[harmonic transition-state theory on RPBE//rev-vdW-DF2] elementary step (CH3)2NNH2* → CH3N(CH2)NH2* + H* on O-covered Mo(110) with 10.7 preadsorbed O atoms per nm², 1.12 nm² cell (remark: the layer has a lower arrangement that the search missed; the barrier may be too high, as the path starts above the reactants' lowest state; the layer rearranges into a higher form than its reference, and a lower one may exist; any barrier to entering the layer is left out; may be too fast, as any rise to the separated fragments isn't counted): log10 of the reactive sticking coefficient at 300 °C, neglecting site blocking by the layer = -17.5
[harmonic transition-state theory on RPBE//rev-vdW-DF2] reaction Ru(C2H5)Cp(CO)2* → Ru(C2H5)(CO)2* + (Cp)* on Ru(0001) precovered with 3.1 C2H5 per nm², 1.59 nm² cell (remark: the barrier may be too high, as the path starts above the reactants' lowest state; the path may rise further; any barrier to entering the layer is left out; only an estimate, as no saddle converged; may be too fast, as any rise to the separated fragments isn't counted): log10 of the reactive sticking coefficient at 300 °C, neglecting site blocking by the layer = -15.9
[harmonic transition-state theory on RPBE//rev-vdW-DF2] reaction Ir(MeCp)(cod)* → Ir(cod)* + (MeCp)* on Ir(111) precovered with 7.4 O per nm², 1.61 nm² cell, cod: 1,5-cyclooctadiene (remark: any barrier to entering the layer is left out; DFT didn't follow the whole path; may be too fast, as any rise to the separated fragments isn't counted): log10 of the reactive sticking coefficient at 300 °C, neglecting site blocking by the layer = -22.6